* Rh(acac)3* ⟶ Rh(acac)2* + acac* over Rh(111) at a precoverage of 5.7 CO nm⁻², 1.57 nm² cell, acac: acetylacetonate: rev-vdW-DF2 (remark: this method missed its lab check on clean surfaces' barriers; the saddle has no imaginary mode on a rigid slab; DFT didn't follow the whole path; the clean surface's value is doubtful) energy of the transition state less that on the clean surface, both relative to the gas 0.59 eV
* Ga₇AlAs₈ (F4̄3m), manganese on the aluminum site (Mn_Al), an ordered alloy: r2SCAN Bader charge of the Mn atom (defect charge 0) 0.94 e, Bader charge of the Mn atom (defect charge -1) 0.94 e
* bare AlN(10-10), Ta atom (bonded to 5 Cl, and to 2 N of the surface) of intact adsorbed TaCl5, coverage 1.08 per nm²: PBEsol ΔSCF on r2SCAN+rVV10 geometries (remark: its lab check passed, but had no case like this; partly dissociated, with a bond stretched by over 18%; its calibration, in a metal, may not carry over; at best metastable, as a reacted form is lower; less sure, as electrons probably drifted into a level that the hole pulls down; less sure for a transition metal in a compound) core-level Ta 4f7/2 binding energy (from the vacuum level of the adsorbate-free surface, calibrated to one measured line) 30.84 eV
* bare cubic TaN(100), distorted, N atom (bonded to 2 C and Zr) of intact adsorbed Zr(NEtMe)4, coverage 0.65 per nm²: r2SCAN on r2SCAN+rVV10 geometries (remark: the thin slab distorts; the surface is metastable, as it has a lower form; the hole is probably overscreened in this small cell; a charge-transfer final state, so the main line may lie higher) Bader charge of N (with the core hole, counting its charge) -1.20 e, adsorbate's gain of Bader electrons with the core hole (which overstates the charge transfer) 0.70
* α-Al2O3 (R-3c), Hf on Al's site next to Zn on Al's site, charge -1, spin 1/2, about C1 symmetry, nucleus: O with 2 Al at 1.78 to 1.88 Å, 1 Zn at 1.96 Å and 1 Hf at 2.13 Å, 2.13 Å from the atom with the most spin: HSE06 isotropic ¹⁷O hyperfine coupling a -11.3 MHz, axial ¹⁷O hyperfine coupling b (A∥ = a + 2b) -3.80 MHz, quadrupole coupling eQVzz/h of ¹⁷O 2.47 MHz, field-gradient asymmetry η 0.52, net spin on the atom (in its Voronoi cell) 0.044 electrons, net s spin on the atom (in its PAW sphere) 0.001 electrons
* a-InGaZnO₄ with 6.9 surface OH sites per nm², band of the O-H stretch of hydrogen-bonded OH bonded to Ga and In (the lower in wavenumber of 2 such; one mode per cell) at the reacting site before the step O-H* + O-WF5* → (O)2WF4* + HF (earlier: WF6 binds at O-H and loses F as HF), 1.2 nm² cell: PBEsol (remark: one small patch, and a learned potential made the glass) mean length of the stretching bonds 1.009 Å
* amorphous Ga-Zn mixed oxide with a molar Ga-to-Zn ratio of 1:2, O atom (bonded to 2 Ga and 2 Zn; 3.79 Å from the defect) at an O vacancy holding one H (charge +1; as H on metal; the missing O was bonded to 4 Zn; nearest metals Zn at 1.7 Å, Zn at 2.0 Å, Zn at 2.2 Å, Zn at 2.7 Å and Zn at 3.2 Å): HSE06 on r2SCAN geometries (remark: such values missed their lab check; a learned potential made the glass) quadrupole coupling C_Q of ¹⁷O -3.54 MHz
* O vacancy filled by one H in amorphous In-Ga-Zn oxide, In:Ga:Zn atomic ratio 2:1:2: HSE06 (remark: a learned potential made the glass; not checked against measurements; in r2SCAN it would probably ionise first at some sites) standard deviation over sites of the lowest single-hop barrier (charge +1, from H on metal to a hydroxyl) 0.27 eV
* a-In–Ga–Zn–O with cation ratio In:Ga:Zn = 5:1:3, O atom (neighbours Ga at 1.81 Å (which has 4 O), In at 2.10 Å (6 O), In at 2.27 Å (5 O); 3.37 Å from the defect) at an O vacancy (charge 0; the missing O was bonded to 4 In; nearest metals In at 1.8 Å, In at 1.9 Å, In at 1.9 Å, In at 3.6 Å and In at 3.7 Å): LAK on r2SCAN geometries (remark: such values missed their lab check; a learned potential made the glass) quadrupole coupling C_Q of ¹⁷O 5.31 MHz, field-gradient asymmetry η 0.59
* amorphous Ga-Zn mixed oxide with a molar Ga-to-Zn ratio of 5:1, O atom (bonded to 2 Ga and 1 Zn; 1.72 Å from the defect) at an O vacancy holding two H (charge +2; as one H on metal and a hydroxyl; the missing O was bonded to 3 Ga; nearest metals Ga at 1.9 Å, Ga at 2.0 Å, Ga at 2.1 Å, Zn at 3.0 Å and Ga at 3.1 Å): LAK on r2SCAN geometries (remark: such values missed their lab check; a learned potential made the glass) quadrupole coupling C_Q of ¹⁷O 4.08 MHz
* the reaction SiF3* → SiF2* + F* on Co/Si-terminated CoSi2(110): r2SCAN+rVV10//rev-vdW-DF2 (remark: not checked against measurements) reaction energy (each species adsorbed separately) 0.41 eV
* isolated slab of 6 cation layers cleaved from bulk rutile TiO₂ (P42/mnm) along the (110) plane, 2×1 cell, bare, doped with 2 La for Ti and 1 O vacancy per 38 Å² cell, dopants in the outermost cation layer: r2SCAN+rVV10 (remark: not checked against measurements; the k-mesh can miss a band edge) ionisation energy (face near the dopants) 7.42 eV, ionisation energy (far face) 7.65 eV, electron affinity (face near the dopants) 5.06 eV, electron affinity (far face) 5.29 eV, calculated band gap (counting any surface states) 2.4 eV
* diamond (carbon), beryllium–vacancy pair (Be_C–V_C), charge +1, spin 1/2, about Cs symmetry, nucleus: C with 3 C at 1.50 to 1.51 Å and 1 Be at 2.03 Å, with the most spin: r2SCAN on HSE06 geometries (remark: may not be the lowest state of this charge; in a test radical the isotropic part was over 25% off the all-electron value) isotropic ¹³C hyperfine coupling a 92.8 MHz, axial ¹³C hyperfine coupling b (A∥ = a + 2b) 30.3 MHz
* ferroelectric LiTaO3 (R3c), interstitial As: HSE06 (remark: a lower state may be missing; an unsure finite-size correction; the host's gap is unsure; the guest may have taken a host atom's site; this method missed its lab check) transition level below conduction band (+5/+3) 2.47 eV
* borophosphosilicate glass with three B and two P to 14 Si (modelled as Si28B6P4O75), reaction P-O + HBr → P-Br + H-O of one molecule with one P-O bond, at one 1.58 Å bond picked for a low transition state and for a low product, with the attacked P bonded to 4 O, and the leaving O to 1 P and 1 Si at an angle of 137° to the bond: PBE0-D3(BJ) on r2SCAN+rVV10 geometries (remark: not checked against measurements; the glass is a bond-switching model) energy of the molecule beside the bond before it reacts (relative to the free gas and the empty glass) -0.53 eV
* decomposition of HCOOH* to HCOO* + H* over Mo(321) in the presence of coadsorbed cyclopentadienyl (Cp) at 2.4 nm⁻², 1.67 nm² cell: optB88-vdW//rev-vdW-DF2 (remark: the same calculation in rev-vdW-DF2 missed its lab check on clean surfaces' barriers; the layer has a lower arrangement that the search missed; the clean surface's cell may differ in width) energy of the transition state less that on the clean surface, both relative to the gas -0.32 eV